Calculated properties

With r2SCAN meta-GGA, we obtain for AlPt₂Tb (P6₃/mmc) (remark: 4f moments left out) a total magnetic moment per atom of 0.0 μ_B/atom.
Calculations on a neutral silver vacancy defect in chalcopyrite AgGaSe$_2$ (μ_Ag at the Ag-rich limit) with r2SCAN meta-GGA yield a formation energy E$_f$ of 0.7 eV.
With r2SCAN+rVV10, we obtain for the (100) surface of cubic perovskite CaHfO3 (Pm-3m) (remark: perhaps lowered by a distortion) a surface energy σ of 1.3 J/m^2.
With r2SCAN meta-GGA, we obtain for the (0001) Ho$_2$RuIr$_3$ surface (P6$_3$/mmc) a surface energy σ of 2.3 J/m^2.
With r2SCAN meta-GGA, we obtain for Ti$_2$Co$_{11}$ (R$\bar{3}$m) an elongation of the Wulff polyhedron of 1.05, a flatness of the equilibrium crystal shape of 1, a surface area fraction of the dominant form on the equilibrium crystal shape of 25 %, an area-weighted mean surface energy from the Wulff construction of 2.19 J/m^2, a 5 nm particle formation energy of 0.161 eV/atom and a degree of sphericity of the equilibrium crystal habit of 0.96.
Calculations on MgZnSi$_2$P$_4$ (I$\bar{4}$) with HSE06 with spin-orbit coupling where it matters, at 300 K yield a density of states effective mass of holes calculated with the HSE06 hybrid functional of 0.52 mₑ.
With HSE06 hybrid DFT, we obtain for MgGeTeO6 (P42nm) a computed smallest direct band-gap energy E$_g$,dir of 3.16 eV.
Calculations on Zr5TaSi4 (P4/mbm) with r2SCAN meta-GGA yield a total magnetic moment per atom of 0.0 μ_B/atom.